Calculated properties

| Compound | Space group | Theory | Result |
|---|---|---|---|
| CuMgRhO4 | Imma | r²SCAN+U | d_NN(Cu–O) 1.96 angstrom; d_NN(Mg–O) 1.97 angstrom; d_NN(Rh–O) 1.99 angstrom |
| rhombohedral O2ScY | R-3m | r²SCAN | absorption cross section per particle volume (C_abs/V) for a small sphere immersed in water, 400 to 700 nm 35 μm²/μm³; absorption cross section per particle volume (C_abs/V) for a small sphere immersed in water, 700 to 1350 nm 6.8 μm²/μm³ |
| monoclinic Au2K2PaTe4 | C2/m | r²SCAN+rVV10 | principal EFG component V_zz at the K site 0.119 ×10²¹ V/m²; potassium electric field gradient (EFG) asymmetry parameter 0.85; magnitude of C_Q(K) 0.174 MHz; K NQR frequency ν_NQR (highest line) 0.097 MHz |
| monoclinic Be2O10P3Rb | C2/c | r²SCAN | magnitude of C_Q(Be) 0.210 MHz; Be NQR frequency ν_NQR (highest line) 0.111 MHz |
| SrScIn | P63/mmc | r²SCAN | number of electrons in occupied 3d states per Sc atom 1.7; DOS-weighted average of E − E_F over occupied Sc 3d states -0.99 eV; number of electrons in occupied 5s states per In atom 1.4; DOS-weighted average of E − E_F over occupied In 5s states -5.36 eV; number of electrons in occupied 5p states per In atom 3.3; DOS-weighted average of E − E_F over occupied In 5p states -1.26 eV |
| FePd4Au | Pmmm | r²SCAN | heat of formation -0.12 eV atom⁻¹ |
| rhombohedral CeCs2F12Pd3 | R-3m | r²SCAN | number of electrons in occupied 4d states per Pd atom 8.4; DOS-weighted average of E − E_VBM over occupied Pd 4d states -1.55 eV; number of electrons in occupied 2p states per F atom 5.5; DOS-weighted average of E − E_VBM over occupied F 2p states -3.82 eV |
| SrSnV2O8 | C2/c | r²SCAN | electron effective mass 3.10 m0 |
| tetragonal PbTe4Y5 | I4/m | r²SCAN+rVV10 | total DOS at the Fermi energy calculated with SOC 0.43 per eV per atom |
| Co2NiPtAl4 | R-3m | r²SCAN | elastic stiffness constant C11 332 GPa; elastic stiffness constant C12 108 GPa; elastic stiffness constant C13 90.5 GPa; elastic stiffness constant C33 351 GPa; elastic stiffness constant C44 90.7 GPa; elastic stiffness constant C14 -31.5 GPa |
| tetragonal AsCa2Pt4Si3 | P-4m2 | r²SCAN | Im ε_inter at ħω = 3 eV 5.9; Im ε_inter at ħω = 5 eV 6.3 |
| rhombohedral CsHgPd2 | R-3m | r²SCAN | ω_p 4.75 eV; RMS Fermi velocity 9.52 ×10⁵ m/s; figure of merit ρ_0λ 20.9 ×10⁻¹⁶ Ω m²; plasma frequency along the direction where it is lowest 1.64 eV; largest intraband plasma frequency 5.70 eV; ρ × λ (best axis) 14.6 ×10⁻¹⁶ Ω m² |